Simulation summary

one Sr atom on free-standing monolayer 1H-MoTe2 with one Te vacancy in the upper face was studied in RPBE on r2SCAN+rVV10 geometries (remark: not checked against measurements; from below, a trap on the path costs more to leave; assumes that the spin changes freely), where its energy barrier for penetration through the sheet from above, measured from the landing site equals 4.52 eV and its activation energy for passing through the sheet from below, starting from the landing site equals 2.67 eV.
Within HSE06+rVV10 on r2SCAN+rVV10 geometries, Nb adatom on a free-standing 1H-WSe₂ monolayer with two neighbouring V_Se2 column vacancies, top and bottom Se missing in each (remark: not checked against measurements; leaving the opening costs more) is found to have a cross-layer diffusion barrier starting at the landing site of 1.35 eV.
Within r2SCAN+rVV10, one zinc atom on free-standing monolayer 1H-MoTe₂ with oxygen in place of one tellurium of the upper face (remark: not checked against measurements; assumes that the spin changes freely) is found to have an energy barrier for penetration through the sheet from above, measured from the landing site of 2.26 eV and an activation energy for passing through the sheet from below, starting from the landing site of 1.88 eV.
Within RPBE on r2SCAN+rVV10 geometries, one V atom on a free-standing 1H-MoTe₂ sheet with an isolated Mo vacancy (remark: not checked against measurements; a trap on the path costs more to leave; leaving the opening costs more) is found to have a cross-layer diffusion barrier starting at the landing site of 0.01 eV.
one Cl guest atom on suspended monolayer graphene with a V2 vacancy in which the 4 rim carbons are replaced by O was studied in rev-vdW-DF2 on r2SCAN+rVV10 geometries (remark: r2SCAN+rVV10 missed the one such barrier measured; bonds of the sheet break open; the atom probably desorbs more easily than it passes; partly strain, at r2SCAN+rVV10's lattice constant), where its barrier height for translocation through the sheet starting from where it lands equals 2.51 eV.
Within RPBE on r2SCAN+rVV10 geometries, Cs/1T-ZrS₂ monolayer with one upper-face S monovacancy (one Cs atom, no substrate) (remark: not checked against measurements) is found to have an energy barrier for penetration through the sheet from above, measured from the landing site of 5.19 eV and an activation energy for passing through the sheet from below, starting from the landing site of 5.31 eV.
Within RPBE-D3(0) on r2SCAN+rVV10 geometries, one N atom on free-standing graphene with a divacancy whose 4 rim atoms each carry one H (remark: r2SCAN+rVV10 missed the one such barrier measured; an electronic state is unsure; a trap on the path costs more to leave; assumes that the spin changes freely; partly strain, at r2SCAN+rVV10's lattice constant) is found to have a barrier height for translocation through the sheet starting from where it lands of 1.37 eV.
one hafnium atom on free-standing monolayer 1H-MoTe₂ with oxygen in place of one tellurium of the upper face was studied in r2SCAN+rVV10 (remark: not checked against measurements; the top is a crossing of two electronic states; the atom pulls one of the sheet's from its place; from below, a trap on the path costs more to leave; assumes that the spin changes freely), where its energy barrier for penetration through the sheet from above, measured from the landing site equals 4.10 eV and its activation energy for passing through the sheet from below, starting from the landing site equals 0.28 eV.
one magnesium atom on free-standing monolayer 1H-MoTe₂ with oxygen in place of one tellurium of the upper face was studied in r2SCAN+rVV10 (remark: not checked against measurements), where its energy barrier for penetration through the sheet from above, measured from the landing site equals 2.69 eV and its activation energy for passing through the sheet from below, starting from the landing site equals 1.66 eV.
single cesium atom on free-standing graphene with a divacancy whose 4 rim atoms alternate N, O, N, ... was studied in HSE06+rVV10 on r2SCAN+rVV10 geometries (remark: not checked against measurements), where its cross-layer diffusion barrier starting at the landing site equals 6.57 eV.
Within rev-vdW-DF2 on r2SCAN+rVV10 geometries, one V atom on free-standing monolayer 1H-WSe2 with two neighbouring empty Se columns (remark: not checked against measurements; leaving the opening costs more) is found to have a cross-layer diffusion barrier starting at the landing site of 1.02 eV.
Within RPBE on r2SCAN+rVV10 geometries, Re/1T-TiS₂ monolayer with one upper-face S monovacancy (one Re atom, no substrate) (remark: not checked against measurements; a trap on the path costs more to leave) is found to have an energy barrier for penetration through the sheet from above, measured from the landing site of 0.62 eV and an activation energy for passing through the sheet from below, starting from the landing site of 1.11 eV.
Within RPBE on r2SCAN+rVV10 geometries, one Cd atom on a free-standing 1H-MoTe₂ sheet with an isolated Mo vacancy (remark: not checked against measurements; a trap on the path costs more to leave; assumes that the spin changes freely) is found to have a cross-layer diffusion barrier starting at the landing site of 0.43 eV.
an isolated Cl atom on free-standing pristine single-layer 1H-WSe₂ was studied in RPBE-D3(0) on r2SCAN+rVV10 geometries (remark: r2SCAN+rVV10 missed the one such barrier measured; bonds of the sheet break open; new bonds form within the sheet; the atom probably desorbs more easily than it passes; partly strain, at r2SCAN+rVV10's lattice constant), where its barrier height for translocation through the sheet starting from where it lands equals 7.02 eV.
Within r2SCAN+rVV10, Zr/1T-PtS₂ monolayer with one upper-face S monovacancy (one Zr atom, no substrate) (remark: not checked against measurements; a trap on the path costs more to leave; from below, a trap on the path costs more to leave; assumes that the spin changes freely) is found to have an energy barrier for penetration through the sheet from above, measured from the landing site of 2.83 eV and an activation energy for passing through the sheet from below, starting from the landing site of 0.35 eV.
one lead atom on free-standing monolayer 1H-TaS₂ with oxygen in place of one sulfur of the upper face was studied in r2SCAN+rVV10 on rev-vdW-DF2 geometries (remark: not checked against measurements; noisy, as this method makes the sheet falsely magnetic), where its energy barrier for penetration through the sheet from above, measured from the landing site equals 5.19 eV and its activation energy for passing through the sheet from below, starting from the landing site equals 5.14 eV.
1H-MoSe₂ monolayer, free-standing, with one top-side Se point vacancy and one Zr atom was studied in RPBE on r2SCAN+rVV10 geometries (remark: not checked against measurements; from below, a trap on the path costs more to leave; the highest hop lies on one face, not in the crossing; assumes that the spin changes freely), where its energy barrier for penetration through the sheet from above, measured from the landing site equals 4.34 eV and its activation energy for passing through the sheet from below, starting from the landing site equals 0.65 eV.
one Ca atom on defect-free freestanding single-layer 1H-MoSe₂ was studied in RPBE on r2SCAN+rVV10 geometries (remark: not checked against measurements; assumes that the spin changes freely), where its cross-layer diffusion barrier starting at the landing site equals 4.03 eV.
one Cd atom on suspended single-layer 1H-WSe₂ with a pair of neighbouring V_Se in the upper face was studied in rev-vdW-DF2 on r2SCAN+rVV10 geometries (remark: not checked against measurements; assumes that the spin changes freely), where its energy barrier for penetration through the sheet from above, measured from the landing site equals 4.00 eV and its activation energy for passing through the sheet from below, starting from the landing site equals 4.18 eV.
one Sr atom on free-standing monolayer 1H-NbS2 with one S vacancy in the upper face was studied in RPBE on rev-vdW-DF2 geometries (remark: not checked against measurements), where its energy barrier for penetration through the sheet from above, measured from the landing site equals 4.83 eV and its activation energy for passing through the sheet from below, starting from the landing site equals 4.93 eV.
Within rev-vdW-DF2 on r2SCAN+rVV10 geometries, one Ga atom on a free-standing 1H-MoTe₂ sheet with an isolated Mo vacancy (remark: not checked against measurements; a trap on the path costs more to leave; the highest hop lies on one face, not in the crossing; assumes that the spin changes freely; leaving the opening costs more) is found to have a cross-layer diffusion barrier starting at the landing site of 0.28 eV.
one Pb atom on a free-standing 1H-MoTe₂ sheet with an isolated Mo vacancy was studied in RPBE on r2SCAN+rVV10 geometries (remark: not checked against measurements; a trap on the path costs more to leave; leaving the opening costs more), where its cross-layer diffusion barrier starting at the landing site equals 1.30 eV.
Within HSE06+rVV10 on r2SCAN+rVV10 geometries, one Pb atom on free-standing single-layer h-BN with a tetravacancy (one N and its three neighbours) where O replaces each of the 6 rim atoms (remark: not checked against measurements; assumes that the spin changes freely) is found to have a cross-layer diffusion barrier starting at the landing site of 1.17 eV.
Within RPBE on r2SCAN+rVV10 geometries, Zr adatom on free-standing single-layer hexagonal BN with a four-atom vacancy (one N plus its three nearest neighbours) whose 6 rim atoms are singly H-terminated (remark: not checked against measurements; assumes that the spin changes freely) is found to have a cross-layer diffusion barrier starting at the landing site of 1.13 eV.
Within rev-vdW-DF2 on r2SCAN+rVV10 geometries, Cs single atom + V_S(top) + V_S(bottom), nearest pair, in free-standing 1T-PtS₂ monolayer (remark: not checked against measurements; the empty opening is metastable) is found to have a cross-layer diffusion barrier starting at the landing site of 4.87 eV.
one hafnium atom on free-standing monolayer 1H-WSe₂ with a vacancy of one tungsten and all its six selenium neighbours was studied in RPBE on r2SCAN+rVV10 geometries (remark: not checked against measurements; may not be converged; the empty opening is metastable; leaving the opening costs more), where its cross-layer diffusion barrier starting at the landing site equals 0.11 eV.
Within r2SCAN+rVV10, single Pb atom on a suspended 1T-PtSe₂ monolayer containing a single Pt vacancy (remark: not checked against measurements; the atom pulls one of the sheet's from its place; leaving the opening costs more) is found to have an energy barrier for penetration through the sheet from above, measured from the landing site of 1.09 eV and an activation energy for passing through the sheet from below, starting from the landing site of 1.14 eV.
one S atom on isolated graphene with one C6 ring removed and the dangling bonds of its 6 rim carbons each saturated by one F was studied in r2SCAN+rVV10 (remark: r2SCAN+rVV10 missed the one such barrier measured; the atom probably desorbs more easily than it passes), where its barrier height for translocation through the sheet starting from where it lands equals 2.05 eV.
Within HSE06-D3(BJ) on r2SCAN+rVV10 geometries, one Se atom on suspended monolayer h-BN with a tetravacancy from removing one N and its three nearest neighbours, its 6 edge atoms each passivated by one H (remark: r2SCAN+rVV10 missed the one such barrier measured; the atom probably desorbs more easily than it passes; partly strain, at r2SCAN+rVV10's lattice constant) is found to have a barrier height for translocation through the sheet starting from where it lands of 1.69 eV.
one S atom on free-standing monolayer 1H-MoS2 with O in place of one S of the upper face was studied in r2SCAN+rVV10 (remark: r2SCAN+rVV10 missed the one such barrier measured; bonds of the sheet break open; the guest pulls one of the sheet's atoms from its place; the atom probably desorbs more easily than it passes; changing places with one of the sheet's atoms may be far easier), where its penetration barrier from the landing site, approaching from above equals 5.28 eV and its penetration barrier from the landing site, approaching from below equals 5.29 eV.
Within HSE06-D3(BJ) on r2SCAN+rVV10 geometries, Si/graphene (one Si atom, pristine free-standing sheet) (remark: r2SCAN+rVV10 missed the one such barrier measured; bonds of the sheet break open; the atom probably desorbs more easily than it passes; assumes that the spin changes freely; partly strain, at r2SCAN+rVV10's lattice constant) is found to have a barrier height for translocation through the sheet starting from where it lands of 6.99 eV.
Au adatom on a free-standing 1H-MoSe₂ monolayer with two neighbouring V_Se2 column vacancies, top and bottom Se missing in each was studied in HSE06+rVV10 on r2SCAN+rVV10 geometries (remark: not checked against measurements; leaving the opening costs more), where its cross-layer diffusion barrier starting at the landing site equals 0.67 eV.